First-principles data

## In on P's site near the interface of Al2O3 on In-terminated InP(001), 7.8 Å into the InP from interface 2, the lower cation-terminated (001) face of InP against Al2O3, at a site bonded to 4 In
DFT-HSE06 results
remark: one site in one model; this method missed its lab check; includes rebonding
Franck–Condon (vertical) charge transition level, +2 → +1, above the InP valence band edge: 0.65 eV
structural relaxation energy after vertical charging, q = +2 to q = +1: 0.29 eV
Franck–Condon (vertical) charge transition level, +1 → +2, above the InP valence band edge: -0.06 eV
structural relaxation energy after vertical charging, q = +1 to q = +2: 0.43 eV
1D configuration coordinate offset ΔQ, charge states +2/+1: 8.9 amu^½ Å